First-principles data

When IrPtO4(100) (P-421m, #113) (thickness t = 9.1 Å) is calculated with DFT (LDA), the work function φ is 6.81 eV.
When gallium at the silicon position (site 2 of 2) in Ge3Si3N8 (C2, #5) (1 in every 6 substituted) is calculated with DFT (PBE), the cell spin magnetic moment is 1 Bohr magnetons and the largest local spin magnetic moment μ_spin is 0.116 Bohr magnetons.
We ran HSE03 on antimony at the selenium position in CdHgSeTe (R3m, #160) (1 in every 7 substituted) (remark: doubtful) and found that its cell spin magnetic moment is 3 Bohr magnetons.
When InGa2Se3 (Cm, #8) is calculated with rev-vdW-DF2, the ΔH_f is -0.52 eV per atom.
When NbRh (P4/mmm, #123) is calculated with r2SCAN+rVV10 (remark: doubtful: it includes the strain energy of another functional's geometry), the ΔH_f is -0.46 eV per atom.
We ran PET-OMat-S (machine-learned potential) on indium metal(001) (I4/mmm, #139) (thickness t = 13.6 Å) and found that its surface energy σ is 0.35 J/m². In the lab, In (I4/mmm) shows a mean surface energy of 0.6 J/m².
When WTiO4(100) (I-4m2, #119) (thickness t = 7.9 Å) is calculated with DFT (PBE), the mean distance to the closest neighbouring atom is 1.898 Å, the extent of the slab's atomic coordinates along the surface normal is 6.875 Å and the closest atom–atom distance is 1.780 Å.
We ran SevenNet-0 (machine-learned potential) on WAlN2 (P3m1, #156) and found that its arithmetic mean of the Voigt and Reuss shear moduli is 41.95 GPa, its Young's modulus E in the Hill approximation is 116.8 GPa, its single-crystal elastic constant C11 is 220.9 GPa, its single-crystal elastic constant C12 is 134.2 GPa, its single-crystal elastic constant C13 is 136.9 GPa and its single-crystal elastic constant C33 is 438.8 GPa.
We ran DFT (PBEsol) on Ti3SiO8 (P-4m2) and found that its D_calc is 1.857 g/cc, its mean distance to the closest neighbouring atom is 1.728 Å, its lattice parameter a is 5.734 Å, its cell parameter along the c axis is 8.149 Å, its mean interatomic distance between silicon and its 4 nearest neighbouring atoms is 1.632 Å and its mean interatomic distance between titanium and its 4 nearest neighbouring atoms is 1.802 Å.
When Ga2AlPAs2(010) (Cm, #8) (thickness t = 5.9 Å) is calculated with DFT (PBEsol), the conduction band minimum below the vacuum level is 5.03 eV.
When Ga6AlInO12 (P1, #1) is calculated with DFT (LDA), the harmonic average of the effective mass of holes over crystal directions is 3.342 m0.
We ran PBE+D3(BJ) on an isolated sheet of WMoO4 (Cm, #8) (layer count 2) and found that its mean distance to the closest neighbouring atom is 2.030 Å, its thickness between the outermost atoms is 7.481 Å and its average interlayer spacing is 5.019 Å.
When an isolated sheet of BiSbTe3 (P21/m, #11) (thickness 1 layer) is calculated with optB86b-vdW, the ionization energy is 5.26 eV.
When arsenic at the silicon position (5-fold site) in SrAuSi3 (I4mm, #107) (1 in every 15 substituted) is calculated with PET-MAD-S 1.6 (machine-learned potential), the substitution energy is -0.06 eV.
When an isolated sheet of CrGaS2Br2 (Pmm2, #25) (layer count 2) is calculated with DFT (PBE) (remark: doubtful), the ionization energy is 6.12 eV.
When a neutral O interstitial in YCdInO4 (R3m) (28-atom cell, from the pure elements) is calculated with MACE-MPA-0 (machine-learned potential), the defect formation enthalpy ΔH_f is 0.79 eV.